DFT results

DFT-HSE06 run on Sn4Ni2Co (space group C2/m, no. 12) (remark: doubtful: it includes the strain energy of another functional's geometry) finished: E_f = -0.10 eV per atom
DFT-PBEsol run on AlGa3Se2S2Te2 (space group P1) finished: E_f = -0.58 eV per atom
PET-OMat-S (machine-learned potential) run on Mo2V9 (space group C2/m, no. 12) finished: E_f = -0.05 eV per atom
DFT-r2SCAN run on La2InScSe6 (space group Pm, no. 6) finished: E_f = -1.74 eV per atom
SevenNet-0 (machine-learned potential) run on MgTi5N6 (space group C2/m) finished: E_f = -1.65 eV per atom
PET-OMAD-S (machine-learned potential) run on Au5MgCa (space group I-4m2, no. 119) finished: E_f = -0.53 eV per atom
PET-OMat-S (machine-learned potential) run on SnGe2SiS8 (space group P2, no. 3) finished: E_f = -0.41 eV per atom
DFT-r2SCAN run on NiPO4 (nickel(III) phosphate) (space group I41md, no. 109) finished: E_f = -1.58 eV per atom
DFT-r2SCAN run on Ni3Co (space group R-3m, no. 166) finished: E_f = 0.00 eV per atom
DFT-HSE06 run on In3Sc6CdMg2 (space group C2/m, no. 12) finished: E_f = -0.38 eV per atom
r2SCAN+rVV10 run on ilmenite-type calcium tin oxide finished: E_f = -2.56 eV per atom
rev-vdW-DF2 run on TiTe4 (space group P4/mcc, no. 124) finished: E_f = -0.42 eV per atom
DFT (LDA) run on Y3Ca3P3Te2S (space group Cm, no. 8) finished: E_f = -1.72 eV per atom
optPBE-vdW run on Zn2SiGeP3Sb (space group P1) finished: E_f = -0.17 eV per atom
SCAN+rVV10 run on CaLa2O2 (space group I4/mmm) (remark: doubtful: it includes the strain energy of another functional's geometry) finished: E_f = -2.51 eV per atom
TM run on ReWS4 (space group P-1, no. 2) (remark: doubtful: it includes the strain energy of another functional's geometry) finished: E_f = -0.66 eV per atom
DFT-r2SCAN run on BaSbO3 (space group C2/m, no. 12) finished: E_f = -2.27 eV per atom
DFT-r2SCAN run on Ga2Al2PSb2As (space group Pmm2) finished: E_f = -0.35 eV per atom
DFT-HSE06 run on CoRuSc4 (space group I422, no. 97) (remark: doubtful: it includes the strain energy of another functional's geometry) finished: E_f = -0.31 eV per atom
SG4 run on Zr4C2SbS (space group P-6m2, no. 187) (remark: doubtful: it includes the strain energy of another functional's geometry) finished: E_f = -1.18 eV per atom
PET-MAD-S 1.6 (machine-learned potential) run on IrTiGe (space group P-62m, no. 189) finished: E_f = -0.78 eV per atom
MS-PBEl run on ZrAg3KSeS3 (space group R3m, no. 160) finished: E_f = -0.79 eV per atom
SevenNet-0 (machine-learned potential) run on Al3ZnCo2 (space group P4/mmm, no. 123) (remark: doubtful: it relaxed to a cell whose proportions differ from the given one's by over 8%) finished: E_f = -0.45 eV per atom
DFT-HSE06 run on Mo8W (space group I4/mmm, no. 139) (remark: doubtful: it includes the strain energy of another functional's geometry) finished: E_f = 0.00 eV per atom